Simulation summary

Calculations on rhombohedral Ca4ZrTa3N8 (space group R-3m, rhombohedral) with DFT (r2SCAN) yield a K_0 of 204 GPa. Calculations on V12MoSi3 (space group Pmmm) with DFT (r2SCAN) yield an ε′(633 nm) of -5.0 and an imaginary part of the relative permittivity at 633 nm of 29. With r²SCAN+rVV10, we obtain for SrPtSb (space group P63/mmc) an electronic density of states N(E_F) with SO coupling of 0.55 per eV per atom. With DFT (r2SCAN), we obtain for hexagonal LaAgSi (space group P6_3/mmc, hexagonal) an electric field gradient (EFG) V_zz at silicon nuclei of -1.48 ×10²¹ V/m² and an electric field gradient asymmetry η at the silicon nucleus of 0.00.